| compound | symmetry | theory | result |
|---|---|---|---|
| Nb2In2Pb13S3 | P-6m2 | r2SCAN meta-GGA | average volume per atom 27.1 Å³/atom |
| monoclinic CsGaTe3 | P21/c | r2SCAN+rVV10 | D_calc 4.97 g/cc; decomposition energy ΔE_d (compound minus competing phases) 4 meV atom⁻¹; cohesive energy of the solid 2.98 eV/atom |